compound & space group & system & method & remark & result \\
\hline
Ti(C2H5)F3* ⟶ Ti(C2H4)F3* + H* at the Al-terminated (110) facet of γ-phase TiAl & - & - & RPBE//rev-vdW-DF2 & the barrier may be too low, as DFT didn't follow the whole path & E_a from the adsorbed reactant 0.71 eV \\
interstitial B at the coincidence interface of Al3Sc(111) with Ta-terminated WC-type TaN(0001) & - & most stable interstitial site, 0.87 nm² per solute atom, 1:4 coincidence of surface unit cells, 0° in-plane rotation, strain in TaN of -1.6% and -1.6% & DFT-r2SCAN & not checked against measurements; an idealized interface, with no sites tried inside the TaN & segregation energy, E_seg, with the solute at an interstitial site in bulk Al3Sc as reference (negative for attraction) -0.92 eV \\
Si (silicon) & - & S on a lattice site (S_Si), charge-state-specific ground-state geometry & DFT-HSE06 & - & ε(+1/0) − E_VBM at ΔV/V = -1.5% (hydrostatic) 0.879 eV; ε(+1/0) − E_VBM at ΔV/V = +1.5% (hydrostatic) 0.900 eV; defect level E(+1/0) − E_v, (001) biaxial strain of -2% 0.747 eV; defect level E(+1/0) − E_v, (001) biaxial strain of +2% 0.707 eV; Fermi level above E_V at which the stable charge state changes between +1 and 0, at -1% strain under uniaxial stress along [110] 0.806 eV; Fermi level above E_V at which the stable charge state changes between +1 and 0, at +1% strain under uniaxial stress along [110] 0.847 eV \\
SnF4⁺ + PH3 + 2e⁻ channel in electron ionization of gas-phase SnF4(PH3) & - & - & B2GP-PLYP-D3(BJ)//ωB97X-D3(BJ) & not checked against measurements & thermochemical threshold at 0 K 14.86 eV \\
LaIr2Ge2 & P4/nmm & r2SCAN structure & DFT-PBEsol & - & ρ₀λ product along a (constant mean free path approximation) 12.0 ×10⁻¹⁶ Ω m²; ρλ along the c axis at constant λ 45.3 ×10⁻¹⁶ Ω m²; ρλ product (constant mean free path, from the direction-averaged conductivity) 15.8 ×10⁻¹⁶ Ω m² \\
the reaction Al(N(CH3)2)F2* → AlF2* + N(CH3)2* on Al-terminated RuAl(100) & - & - & RPBE//rev-vdW-DF2 & - & E_a from the adsorbed reactant 1.23 eV; TS energy vs. gas-phase reactant -0.71 eV \\
ZnO (zinc oxide) & - & Cr substitutional on Zn (Cr_Zn), charge +2, spin 1, about C3v symmetry, nucleus: O with 4 Zn at 1.94 to 1.99 Å, 3.79 Å from the atom with the most spin, mean of 6 alike & DD-PBE0 on HSE06 geometries & - & a_iso(¹⁷O) -0.51 MHz; axial component of the ¹⁷O hyperfine tensor, (A∥ − A_iso)/2 -0.21 MHz; e²qQ/h for ¹⁷O 0.32 MHz; Voronoi atomic spin population ρ 0.001 electrons \\
dissociative electron ionisation of an isolated WH2F3 molecule giving neutral WHF3, H⁺ and 2 outgoing electrons & - & - & CCSD(T)//ωB97X-D3(BJ) & not checked against measurements & thermochemical threshold at 0 K 15.74 eV \\
gaseous NCl & - & name: nitrogen monochloride & B2GP-PLYP-D3(BJ)//ωB97X-D3(BJ) & not checked against measurements & adiabatic ionization energy 10.85 eV; vertical electron affinity EA_v 0.44 eV \\
rupture of the Si–N bond of Si(NH2)2F-NHSiH3 (a model cluster for silicon nitride) by a water molecule with the aid of ethane-1,2-diamine in aqueous solution & - & 1 M etchant, 3 more waters treated explicitly, associative channel & ωB97M-V/SMD//B3LYP-D4 & this method missed its lab check & Gibbs free energy of association of the separated reactants into the reactant complex at 25 °C 21.1 kJ/mol; G_rel of the 1st TS (forming Si–O bond, 25 °C, zero at separated reactants) 45.1 kJ/mol; free energy of intermediate 1 (adduct) at 25 °C with respect to the separated reactants 31.1 kJ/mol; Gibbs free energy change from the isolated reactants to the second transition state (hydrogen transfer) at 25 °C 36.5 kJ/mol; free energy of intermediate 2 (an adduct) with respect to the isolated reactants at 25 °C 17.0 kJ/mol; Gibbs free energy of TS3 (H transfer) relative to the separated reactants at 25 °C 30.9 kJ/mol \\
α-cristobalite SiO2(101) with 4.9 single silanols per nm² & - & reaction O-SiMe3* + O → O-SiMe2(CH2)* + OH (hydrogen abstraction by a radical; following O-H* + SiMe3(NMe2) → O-SiMe3* + HNMe2; the grafted Si is bonded to one O of the surface), 1.63 nm² cell & RPBE//r²SCAN+rVV10 & not checked against measurements & precursor-state adsorption energy before reaction (negative = bound) -0.02 eV; ΔE_rxn from the separated reactants to the separated products -0.17 eV; energy of reaction from isolated reactants to isolated products, at the best site identified -0.22 eV; energy of reaction from isolated reactants to adsorbed products, before any product desorbs -0.19 eV; desorption energy E_des (gaseous product) 0.02 eV \\
gaseous CFClBr & - & name: bromochlorofluoromethyl radical & ωB97M-V//ωB97X-D3(BJ) & - & C 2p character of the added electron's orbital in the geometry-optimised anion 32 %; Br 4p character of the added electron's orbital in the geometry-optimised anion 23 %; C 2s character of the added electron's orbital in the geometry-optimised anion 22 %; Cl 3p character of the added electron's orbital in the geometry-optimised anion 14 %; F 2p character of the added electron's orbital in the geometry-optimised anion 7 %; root-mean-square (RMS) radius of the orbital occupied by the extra electron in the geometry-optimized anion 1.8 Å \\
oxygen vacancy in amorphous In–Ga–Zn–O (In:Ga:Zn = 5:1:6) & - & - & HSE06 + transition-state theory with r²SCAN prefactors & a learned potential made the glass; not checked against measurements & standard deviation over samples of E_a for defect diffusion, charge state +2, T from 100 to 400 °C 0.23 eV \\
aqueous cleavage of the Si-O bond of SiH2(OH)-OSiH3 (a cluster model of hydrogen silsesquioxane) by water (helped by H3PO4) & - & 1 M etchant, 3 more waters treated explicitly, associative channel & r²SCAN-D4/SMD//B3LYP-D4 & this method missed its lab check & Gibbs free energy of association of the separated reactants into the reactant complex at 25 °C 25.7 kJ/mol; G_rel of the 1st TS (forming Si–O bond, 25 °C, zero at separated reactants) 50.0 kJ/mol; ΔG_IM relative to the sum of the isolated reactants (adduct intermediate, T = 25 °C) 48.9 kJ/mol; Gibbs free energy ΔG at 25 °C of the second transition state, involving cleavage of the Si–O bond and 4 hydrogen transfers, referenced to infinitely separated reactants 58.1 kJ/mol; G_rel of the product complex (25 °C, reference: infinitely separated reactants) 31.1 kJ/mol \\
an O vacancy near the interface of HfO2/SiO2 on Si(001) & - & 2.7 Å into the amorphous HfO2 from interface 2, the first interface of SiO2 with HfO2, at a site bonded to 3 Hf & TASK & one site in one model; shallow levels aren't counted; a lower structure may be missing & most stable defect charge state with the Fermi energy at the top of the silicon valence band 2 e; stable charge state with the Fermi level at the conduction band minimum of Si 0.00 e \\
the reaction SiClI2* → SiI2* + Cl* on Si-terminated CoSi2(111) & - & - & harmonic transition-state theory on RPBE//rev-vdW-DF2 & - & log10(k_1/s⁻¹), forward step, T = 200 °C 9.4; log10(k_1/s⁻¹), forward step, T = 300 °C 10.0; log10(k_1/s⁻¹), forward step, T = 400 °C 10.4; base-10 logarithm of the per-site reverse rate constant in s⁻¹ at 300 °C and unit coverages 9.7 \\
the gas-phase dissociative electron attachment e⁻ + Rh(SiH3)(CO) → Rh(CO) + SiH3⁻ & - & - & r²SCAN-D4//ωB97X-D3(BJ) & not checked against measurements & thermochemical threshold at 0 K 1.70 eV \\
gas-phase dissociative ionization e⁻ + SiCpCl3 → SiCpCl2 + Cl⁺ + 2 e⁻ & - & - & PBE0-D3(BJ)//ωB97X-D3(BJ) & not checked against measurements & thermochemical threshold at 0 K 17.62 eV \\
aqueous-phase ligand substitution step [Mg(H2O)6]²⁺ + NH2OH ⇄ [Mg(NH2OH)(H2O)5]²⁺ + H2O & - & ligand, in any protonation state: hydroxylamine & ωB97M-V/SMD//B3LYP-D4 with 12 explicit outer waters & this method missed its lab check; the method's mean absolute error on like measurements is 1.8 log units & log₁₀ K_bind (25 °C) 0.1; standard Gibbs free energy of reaction at 25 °C -0.4 kJ/mol \\
amorphous InGaZnO4 (cooled at 3 K/ps) & - & O atom (neighbours Ga at 1.88 Å (which has 4 O), In at 2.13 Å (6 O), In at 2.15 Å (5 O); 2.44 Å from the defect) at an O vacancy holding one H (charge +1; as H on metal; the missing O was bonded to 3 In and 1 Zn; nearest metals In at 2.1 Å, In at 2.1 Å, In at 2.5 Å, Zn at 2.7 Å and Ga at 3.1 Å) & r²SCAN ΔSCF & not checked against measurements; a learned potential made the glass; without the cell's charged background, about 0.2 eV higher per unit of positive charge & O 1s XPS binding energy shift vs. the mean over O atoms in the defect-free film -0.18 eV \\
aqueous conversion of [Mg(C6H4O2)(H2O)4] (octahedral, singlet, ligand bound by 2 phenolic O) to [Mg(C6H4O2)(H2O)3] (trigonal bipyramidal, singlet, ligand bound by 2 phenolic O) & - & balanced by liquid water; ligand, in any protonation state: catecholate & r²SCAN-D4/SMD//B3LYP-D4 with no outer waters & not checked against measurements & standard Gibbs energy change at 25 °C 8.4 kJ/mol \\
hydrolysis of a silicon nitride cage cluster (Si4(NH)6, SiH-NH at the reacting corner, H at the others) at that corner's Si–N bond in water with assistance from H3PO4 & - & 1 M etchant, 3 more waters treated explicitly, associative channel & ωB97M-V/C-PCM//B3LYP-D4 & this method missed its lab check; the change with temperature is unreliable; rough, as its top isn't a saddle; ωB97M-V's Si-N barriers are far below those from measured etch rates & log₁₀(k_TST/s⁻¹) per bond (80 °C, [etchant] = 1 M) 7.7; log₁₀(k_TST/s⁻¹) per bond (160 °C, [etchant] = 1 M) 7.0 \\
monoclinic zirconia & P21/c & vacancy on the Zr sublattice (V_Zr), charge -1, spin 1/2, about C1 symmetry, nucleus: Zr with 7 O at 2.03 to 2.29 Å, 3.13 Å from the atom with the most spin & DFT-HSE06 & the state is in doubt; the isotropic part lacks core polarization & anisotropic component (A∥ − A_iso)/2 of the ⁹¹Zr hyperfine tensor -0.67 MHz \\
one Cu atom on suspended single-layer 1H-WS2 with one O substituting for S on the upper side & - & - & HSE06+rVV10 on r²SCAN+rVV10 geometries & not checked against measurements & through-layer migration barrier for an atom landing on the upper face, relative to its landing site 4.69 eV; activation energy for passing through the sheet from below, starting from the landing site 4.77 eV \\
elementary step Ta(CH3O)3N* → Ta(CH3O)3* + N* over the nitrogen-terminated (10-11) facet of ε-phase TaN & - & - & r²SCAN+rVV10//rev-vdW-DF2 & the same calculation in rev-vdW-DF2 missed its lab check; the saddle is mainly another motion than the bond's breaking & E_a from the adsorbed reactant 2.05 eV \\
α-alumina & - & complex formed by a C substitutional on Al and a F substitutional on O (C_Al–F_O), charge-state-specific ground-state geometry & DFT-HSE06 & the supercell may bias an open shell's anisotropy; not checked against measurements & lowest principal value of the elastic dipole tensor for q = +1, E_F = E_VBM (positive = expansive) -8.4 eV; elastic dipole tensor, middle principal component, q = +1, E_F at VBM, positive if the defect expands the lattice -7.2 eV; maximum principal elastic dipole, charge +1, E_F − E_VBM = 0 (positive for expansion) 14.7 eV \\
HiPr-amd adsorbed on Al/Co-terminated CoAl(110) & - & HiPr-amd: N,N'-diisopropylacetamidine & detailed balance with unit sticking on optB88-vdW//rev-vdW-DF2 & the same calculation in rev-vdW-DF2 missed its lab check on binding energies; the program warned about an electronic state & log₁₀ of the desorption rate coefficient in s⁻¹ at 200 °C 3.6; log₁₀ of the desorption rate coefficient in s⁻¹ at 300 °C 6.6; log₁₀ of the desorption rate coefficient in s⁻¹ at 400 °C 8.7 \\
the gas-phase ligand exchange PtCl2(CO)2 + AlI3 → PtClI(CO)2 + AlClI2 & - & - & PW6B95-D3(BJ)//ωB97X-D3(BJ) & not checked against measurements & reaction enthalpy ΔH_r (298 K) -47.5 kJ/mol \\
TaMoN & P4/nmm & r2SCAN structure & LAK & the lattice has imaginary phonons at 295 K in one or more functionals & ρ₀λ product along a (constant mean free path approximation) 9.43 ×10⁻¹⁶ Ω m²; ρλ along the c axis at constant λ 88.7 ×10⁻¹⁶ Ω m²; ρλ product (constant mean free path, from the direction-averaged conductivity) 13.4 ×10⁻¹⁶ Ω m² \\
interstitial H in amorphous In-Ga-O with an In/Ga atomic ratio of 3/1 & - & model 3 (180 atoms/cell), Fermi level at E_C, reservoir ½H2 & DFT-HSE06 & a learned potential made the glass; not checked against measurements & formation energy of the most favorable site in the +1 charge state -1.36 eV; minimum formation energy across sites in the -1 charge state, excluding non-hydride configurations at -1 1.23 eV; defect formation energy at the lowest-energy site (q = -1, OH beside two trapped electrons) 0.66 eV \\
pristine W(110) & - & reaction HfCp(NMe2)3 → C11H22HfN3* + H* (by C-H scission; HfCp(NMe2)3 = (cyclopentadienyl)tris(dimethylamido)hafnium) at a full inhibitor layer of ethanethiol (bound by EtSH → C2H5S* + ½ H2; 6.1 per nm²), in-plane cell area 1.48 nm² & r²SCAN+rVV10 & an unconfirmed saddle & C–H distance between the reacting atoms in the transition state 1.79 Å; H–W distance between the reacting atoms in the transition state 2.49 Å; C–W distance between the reacting atoms in the transition state 3.75 Å \\
CH2C adsorbed on Ir(111) precovered with 3.9 O per nm² & - & 1.03 nm² cell & r²SCAN+rVV10//rev-vdW-DF2 & the same calculation in rev-vdW-DF2 missed its lab check on clean surfaces & energy of formation from CH4(g) and H2(g) 1.67 eV; change in adsorption energy relative to the clean surface (positive = weaker binding) 0.26 eV \\